ordered Ba0.5Sr0.5RuO3 [#44], +2% isotropic strain within the (001) plane; DFT-r2SCAN; electronic DOS in a window of about ±0.2 eV centered on the Fermi energy 0.224 states/eV per atom; spin polarization near E_F -91.44 %; max. atomic spin moment m_s 1.091 Bohr magnetons
ScGa2B3N6 [#8]; PET-MAD-S 1.6 (machine-learned potential); lowest optical phonon frequency at Γ (imaginary shown as negative) -126.3 cm⁻¹
ordered MgGe0.5Si0.5O3 [#9]; HSE06@PBE; calculated direct band gap 5.704 eV
AlCu [#123], +1% isotropic strain within the (110) plane; PET-OMAD-S (machine-learned potential) (remark: doubtful: it relaxed to a cell whose proportions differ from the given one's by over 8%; without LO-TO splitting); maximum zone-center phonon frequency (no LO-TO splitting) 251 cm⁻¹
thallium gallium sulfide [#140]; DFT-PBEsol; ΔE_f -0.60 eV atom⁻¹
LaYAl2O6 [P4/mmm]; optB88-vdW (remark: doubtful); direction-averaged hole mass m_h (harmonic mean) 0.881 m_e
MoTaW2 [P4/mmm]; MS2; calculated bandgap 0.00 eV
Pt [Fm-3m]; DFT-r2SCAN; C44 66.63 GPa [experiment: C44 76.5 GPa (single crystal, 300 K)]
AlB2N3 [#42]; r²SCAN+rVV10; direction-averaged hole mass m_h (harmonic mean) 1.099 m_e
ordered Sn0.5Si0.5SSe [#10]; DFT (LDA) (remark: doubtful: it includes the strain energy of another functional's geometry); ΔE_f -0.44 eV atom⁻¹
Ag3Zn3Ga2 [#187]; LDA (VWN); electronic DOS in a window of about ±0.2 eV centered on the Fermi energy 0.239 states/eV per atom
ordered Zr0.5Ti0.5Cr2 [#164]; DFT-PBE; max. atomic spin moment m_s 0.000 Bohr magnetons